We ran vdW-DF2 on trigonal FeBaS₂O₈ (No. 147) and found that its calculated E_LUMO − E_HOMO is 0.181 eV.
When Te substituting for I in ZrIBr2 (Amm2) (1 in 8) is calculated with HSE06+D3(BJ), the calculated E_LUMO − E_HOMO is 0.000 eV.
We ran HISS on cadmium on the lithium site (CdLi) in cubic TiCu₃LiTe₄ (No. 215) (1 in 4) and found that its calculated E_LUMO − E_HOMO is 0.765 eV, its total magnetic moment per cell is 1 μB and its largest local spin magnetic moment μ_spin is 0.367 μB.
We ran PBEsol+U on palladium on the tin site (PdSn) in rock-salt SnTe (1 in 16) and found that its calculated E_LUMO − E_HOMO is 0.000 eV.
When Pd substituting for Ge in Sr2GeO4 (P21/c) (1 in 4) is calculated with HSE06, the calculated E_LUMO − E_HOMO is 1.861 eV.
When Bi8Se3 (C2/m) is calculated with vdW-DF2, the calculated E_LUMO − E_HOMO is 0.000 eV.
When titanium on the mercury site (TiHg) in orthorhombic HgCu₂SiSe₄ (No. 31) (1 in 4) is calculated with HSE06, the calculated E_LUMO − E_HOMO is 0.862 eV, the total magnetic moment per cell is 2 μB and the largest local spin magnetic moment μ_spin is 1.615 μB.
We ran GW (G₀W₀@r²SCAN) on nitrogen on the oxygen site (NO) in tetragonal Na₂H₄AlO₄Cl (No. 129) (1 in 16) and found that its calculated E_LUMO − E_HOMO is 5.242 eV.
We ran r²SCAN+D3(BJ) on a neutral gallium vacancy (VGa) (site 6 of 6) in trigonal Ga₆PSb₅ (No. 156) (36-atom cell) and found that its calculated E_LUMO − E_HOMO is 0.000 eV.
We ran HSE12 on chlorine on the oxygen site (ClO) in trigonal K₂SO₃ (No. 164) (1 in 18) and found that its calculated E_LUMO − E_HOMO is 3.087 eV, its total magnetic moment per cell is 1 μB and its largest local spin magnetic moment μ_spin is 0.189 μB.
When rhodium on the indium site (RhIn) in orthorhombic InS (25% Rh) is calculated with PBEsol, the calculated E_LUMO − E_HOMO is 0.000 eV.
We ran r2SCAN on germanium on the indium site (GeIn) (site 2 of 4) in triclinic ordered InAs₀.₅Sb₀.₅ (No. 1) (1 in 16) and found that its calculated E_LUMO − E_HOMO is 0.000 eV.
We ran HSE06 on Ti substituting for La in orthorhombic LaGaO3 (Pnma) (1 in 8) and found that its calculated E_LUMO − E_HOMO is 3.089 eV, its total magnetic moment per cell is 1 μB and its largest local spin magnetic moment μ_spin is 0.833 μB.
We ran SG4 on a neutral B vacancy (site 2 of 5) in InB5N4As2 (Cm) (36-atom cell) and found that its calculated E_LUMO − E_HOMO is 0.000 eV.
We ran RS-DDH on N substituting for O in Mg3ZnO4 (P-43m) (1 in 16) and found that its calculated E_LUMO − E_HOMO is 2.100 eV, its total magnetic moment per cell is 1 μB and its largest local spin magnetic moment μ_spin is 0.565 μB.
We ran PBEsol on InCu3Ga4O8 (Pmm2) and found that its calculated E_LUMO − E_HOMO is 0.000 eV.